Computed values

compound, space group, case, method, remark, surface energy [J m⁻²]
orthorhombic PtNiSi2 (010), #26, 11.5 Å thick layer, DFT (PBE), doubtful: it includes the strain energy of another functional's geometry, 2.09
rhombohedral Cu2PBr (11-20), #160, 7.3 Å thick layer, PET-MAD-S 1.6 (machine-learned potential), "doubtful: the cells may differ in a second way, such as a distortion that only some of them made, so their differences needn't come from the stated change", -0.15
D022 vanadium trialuminide (100), -, 7.5 Å thick layer, DFT (PBEsol), -, 2.08
K2Sn2CTe, P3m1, "(11-20) surface, 5.7 Å film", DFT-LDA, doubtful: it includes the strain energy of another functional's geometry, 0.24